| Formula | Space group | System | Functional | Remark | net p-electron spin within the atom's projector augmented-wave sphere [electrons] |
|---|---|---|---|---|---|
| polar orthorhombic HfO2 | Pca21 | substitutional lutetium impurity at the hafnium site, charge +1, spin 1, about C1 symmetry, nucleus: O with 3 Hf at 2.05 to 2.29 Å, 2.36 Å from the atom with the most spin | hybrid DFT (HSE06) | a lower, rearranged state exists; the electron may be partly the host's own | 0.254 |
| tetragonal SrTiO3 | - | substitutional silver impurity at the titanium site, charge -1, spin 1, about C1 symmetry, nucleus: O with 2 Ti at 1.93 to 1.98 Å and 2 Sr at 2.61 to 2.67 Å, 5.85 Å from the atom with the most spin, mean of 2 alike | hybrid DFT (HSE06) | some of the distortion may be the host's own | 0.009 |
| alpha-Al2O3 | R-3c | Ge on Al's site next to Zr on Al's site, charge -1, spin 1/2, about C3 symmetry, nucleus: O with 4 Al at 1.86 to 1.98 Å, 3.03 Å from the atom with the most spin, mean of 3 alike | hybrid DFT (HSE06) | - | 0.009 |
| α-quartz SiO2 | P3221 | substitutional tin impurity at the silicon site neighboring a substitutional sulfur impurity at the oxygen site, charge +1, spin 1/2, about C1 symmetry, nucleus: O with 2 Si at 1.62 to 1.63 Å, 3.02 Å from the atom with the most spin | hybrid DFT (HSE06) | - | 0.025 |